## CsTa3O8 (space group Cmcm), temperature: 300
HSE results
maximum directional lattice thermal conductivity κ$_{lat}$ at room temperature (BTE with HSE06 force constants): 5.14 W/m-K
directionally averaged lattice thermal conductivity κ$_L$ of the isotopically pure crystal at room temperature from the HSE06 phonon BTE: 2.80 W/m-K
four-phonon scattering rate normalized to the total rate for heat-carrying phonons at room temperature (BTE at the HSE06 level): 7.4 %
thermal-conductivity-weighted median phonon mean free path at room temperature from HSE06 BTE calculations: 12.1 nm
BTE-calculated a-axis lattice thermal conductivity κ$_L$ at room temperature at the HSE06 level: 5.14 W/m-K
κ$_{lat}$ along the b axis at room temperature from the phonon Boltzmann equation in HSE06: 0.97 W/m-K

## Ba$_3$C$_4$N$_2$ (space group P2$_1$/c)
r²SCAN results
ρ: 4.55 g cm⁻³
formation energy ΔE$_{cp}$ relative to the most competing phases: -37 meV atom⁻¹
atomization energy per atom: 5.66 eV per atom

## SrMgZnN2 (space group P3m1)
r²SCAN results
remark: without LO-TO splitting
top zone-centre optical mode: 489 cm^-1

## CuInTe2 (space group I-42d), temperature: 300, bands: hse06, carriers: holes, doping: 19
AMSET without the carriers' screening of phonons (r2SCAN's bands fitted to HSE06's, with spin-orbit coupling) results
inverse hole lifetime due to polar phonons in the impurity-free crystal at room temperature: 19.5 per ps
Seebeck coefficient calculated with AMSET at room temperature and a hole concentration of 10¹⁹ cm⁻³: 253 μV K⁻¹

## Th$_5$SnSi$_2$ (thorium tin silicide) (space group I4/mcm)
r²SCAN results
largest site-resolved magnetic moment: 0.06 Bohr magnetons
μ_0M_s: 0.00 T
absolute spin polarisation at the Fermi level: 0.00 %
ferromagnetic stabilization energy relative to the lowest competing magnetic order: -4.9 meV per magnetic atom

## La$_3$AlPo$_6$ (space group Cmc2$_1$), temperature: 900, carriers: holes, doping: 19
r²SCAN results
AMSET p-type PF_best/PF_worst at 900 K and the optimal doping for the best axis: 2.2
p-type zT_max at 900 K for an assumed κ$_{lat}$: 0.41
hole deformation potential: 2.0 eV
electronic contribution to the dielectric constant as entered in AMSET: 9.3
static dielectric constant used in AMSET: 15.6
effective PO phonon energy ħω_PO: 17 meV

## TiSi$_2$O$_6$ (space group C2)
HSE results
calculated E$_g$ (direct): 6.18 eV

## Cs$_4$MgSb$_2$ (cesium magnesium antimonide) (space group R-3m)
r2SCAN+rVV10 results
net magnetic moment μ: 0.0 μB/atom

## C54 TiSi2 (space group Fddd), (311) surface
r²SCAN results
γ$_{surf}$: 1.8 J/m^2

## LuSbTe$_3$ (space group R-3m), temperature: 600, bands: hse06, carriers: holes, doping: 19
perturbation theory (r2SCAN) results
electronic contribution to the dielectric constant as entered in AMSET: 17.7

## SiC (carborundum) (space group P6$_3$)
r²SCAN results
ΔE$_f$: -0.2 eV per atom
expt.: SiC (phase not stated): formation enthalpy = -65.3 kJ/mol, or -0.338 eV/atom (298 K)

## (100) ordered Bi$_2$Zr$_{0.75}$Ti$_{1.25}$O$_7$ surface (space group P1)
r²SCAN results
γ$_{surf}$: 0.8 J/m^2

## Cu2HgSnTe4 (space group I-4)
r2SCAN+rVV10 results
mean atomic volume: 30 Å³/atom

## Ac$_2$O$_2$Te$_5$ (space group Cmcm)
rev-vdW-DF2 results
mean atomic volume: 29 Å³/atom

## GaSiCN (space group R3m), temperature: 300, grain: 20
HSE results
c-axis κ$_l$ at room temperature obtained by solving the BTE at the HSE06 level: 138.68 W/m-K

## Mg$_3$Ge$_3$Se$_4$S$_2$ (space group P-3m1)
HSE06+D3 results
calculated E$_g$ (direct): 0.79 eV
ρ: 4.76 g cm⁻³
formation energy ΔE$_{cp}$ relative to the most competing phases: 73 meV atom⁻¹

## Mg$_4$Hg$_2$CdGa intermetallic (space group I4/mcm), (211) facet
r²SCAN results
work function: 3.9 eV

## AuAlS2 (space group I-42d)
HSE results
calculated band gap: 1.9 eV

## Cs$_4$Al$_2$O$_4$(O$_2$) (space group C2), (401) facet
r²SCAN results
γ$_{surf}$: 0.4 J/m^2

## Ti$_6$Be$_2$BC$_6$ (space group R-3m)
phonons alone in r2SCAN, at 300 K results
r2SCAN electron mean free path at room temperature: 15.6 nm

## HfMo2O8 (space group C2/m)
vdW-DF3-opt2 results
ΔE$_f$: -2.5 eV per atom

## Sc2ZnB6 (space group P6/mmm), spin-orbit: if heavy
phonons alone in r2SCAN, at 300 K results
intrinsic (phonon-limited) resistivity ρ at room temperature: 19.00 μΩ-cm
electronic mean free path ℓ at room temperature from r²SCAN, with any spin–orbit coupling correction included: 10.3 nm

## YCoC$_2$ (yttrium cobalt carbide) (space group Amm2)
r²SCAN results
net magnetic moment μ: 0.0 μB/atom

## Cs$_2$AlOHF$_5$ (space group C2/m)
r2SCAN+rVV10 results
net magnetic moment μ: 0.0 μB/atom